{"compound": "chalcopyrite copper gallium ditelluride", "method": "HSE06", "formation energy [eV/atom]": -0.4, "experiment": "formation enthalpy = -168.2 kJ/mol"}
{"compound": "ordered Ge0.25Si0.75", "space_group": "I-42d, #122", "method": "r²SCAN+rVV10", "formation energy [eV/atom]": 0.0}
{"compound": "Ni9Pt", "space_group": "P2/m, #10", "method": "r2SCAN", "formation energy [eV/atom]": 0.0, "experiment": "Pt0.1Ni0.9 (alloy, Fm-3m): formation enthalpy = -2.72 kJ/mol, or -0.0282 eV/atom (298 K, solid solution, from solid Pt and Ni)"}
{"compound": "SbB3O6", "space_group": "Pa-3", "method": "r2SCAN", "formation energy [eV/atom]": -2.2}
{"compound": "BGaO5Zn2", "space_group": "Pbam, #55", "method": "r2SCAN", "formation energy [eV/atom]": -2.0}
{"compound": "Be4N24Si7Sn5Zn8", "space_group": "P1, #1", "method": "r2SCAN", "formation energy [eV/atom]": -0.7}
{"compound": "Be2CdMgS4", "space_group": "I-4, #82", "method": "r2SCAN", "formation energy [eV/atom]": -1.2}
{"compound": "Mn3O4", "space_group": "I41/amd", "method": "r²SCAN+U", "formation energy [eV/atom]": -2.1, "experiment": "formation enthalpy = -1386.6 kJ/mol (298 K)"}
{"compound": "Fe9GaGe2", "space_group": "I4/mmm, #139", "method": "r2SCAN", "formation energy [eV/atom]": 0.0}
{"compound": "Fe4Pt5", "space_group": "I4/mmm, #139", "method": "r2SCAN", "formation energy [eV/atom]": -0.3}
{"compound": "Al2GaZr", "space_group": "P4/mmm, #123", "method": "r2SCAN", "formation energy [eV/atom]": -0.5}
{"compound": "samarium sesquioxide (Sm2O3)", "space_group": "Ia-3, #206", "method": "r2SCAN", "formation energy [eV/atom]": -3.7, "experiment": "formation enthalpy = -1830 kJ/mol (C-type cubic (bixbyite), 298 K)"}
{"compound": "Au2MoTi2", "space_group": "I4/mmm, #139", "method": "r2SCAN", "formation energy [eV/atom]": -0.4}
{"compound": "BeBCN3", "space_group": "C2221", "method": "r2SCAN", "formation energy [eV/atom]": -0.7}
{"compound": "O2STh2", "space_group": "I4/mmm, #139", "method": "r2SCAN", "formation energy [eV/atom]": -3.0}
{"compound": "B16Bi7CsHf12", "space_group": "P3m1, #156", "method": "r2SCAN", "formation energy [eV/atom]": -0.8}
{"compound": "GeSi8C9", "space_group": "I-4m2", "method": "r²SCAN+rVV10", "formation energy [eV/atom]": -0.2}
{"compound": "tetragonal bismuth(III) oxybromide", "method": "r²SCAN+D4", "formation energy [eV/atom]": -1.3, "experiment": "formation enthalpy = -297 kJ/mol"}
{"compound": "SbTe2", "space_group": "P-3m1, #164", "method": "rev-vdW-DF2", "formation energy [eV/atom]": 0.0}
{"compound": "B6Ba4N12Sr5", "space_group": "P-43m, #215", "method": "r2SCAN", "formation energy [eV/atom]": -1.2}
{"compound": "Cu2HgSSe3Sn", "space_group": "Cm, #8", "method": "r²SCAN+rVV10", "formation energy [eV/atom]": -0.3}
{"compound": "ordered NiGa0.5Al0.5", "space_group": "P-6m2, #187", "method": "r2SCAN", "formation energy [eV/atom]": -0.5}
{"compound": "Ru9Rh6PdAu8", "space_group": "P-62m", "method": "r2SCAN", "formation energy [eV/atom]": 0.0}
{"compound": "Hg2Pd3Se", "space_group": "Cmcm, #63", "method": "r2SCAN", "formation energy [eV/atom]": -0.1}